DFT results

## Cs2Ag2SrI6 in C2/m
r2SCAN+rVV10 results
EFG Vzz (Sr): 2.34 ×10²¹ V/m²
quadrupole asymmetry parameter for strontium: 0.76
magnitude of the Sr quadrupole coupling constant: 17.3 MHz
highest ν_NQR(Sr): 2.74 MHz